Computed values

[PBEsol] ordered CdZnSn0.5Ge0.5O4 (Pmm2): excess enthalpy over a mechanical mixture of Pmma CdZnSnO4 and Pmma CdZnGeO4 = 7.775 meV/atom